DFT results

crystal	space group	functional	calculated energy band gap [eV]	experimental value
Ga6SbIO14F2	C2/m, monoclinic	G0W0 with spin-orbit coupling	2.69	-
MgHf3N4	Pm-3m	HSE06 hybrid DFT	0.00	-
SrSnF6 (strontium tin fluoride)	P-31c, trigonal	rev-vdW-DF2	5.45	-
zinc dinitrate (Zn(NO3)2)	Pa-3, cubic	HSE06 hybrid DFT	5.67	-
Ag2In2Te3S	C2	r2SCAN+rVV10	0.60	-
Mg2ScSbN4	P2/c, monoclinic	HSE06 hybrid DFT	3.59	-
CuHg2GaS4	I-42m	HSE06 hybrid DFT	1.03	-
Tl3AgI4	Pmmn	DD-RSH-CAM with spin-orbit coupling	3.04	-
La4Bi2O9 (lanthanum bismuth oxide)	P1, triclinic	G0W0 with spin-orbit coupling	4.02	-
Y2MgGeO6	P21/c	HSE06 hybrid DFT	6.72	-
Rb31BaAcTi7O32	P1	r2SCANh	3.10	-
MgZn4O5 (magnesium zinc oxide)	I-4, tetragonal	r2SCAN+rVV10	1.64	Zn0.8Mg0.2O (alloy, wurtzite, P63mc): optical gap 3.75 eV (film, 300 K, nominal composition, Mg fraction 0.1725 by EDX, Tauc plot of absorption)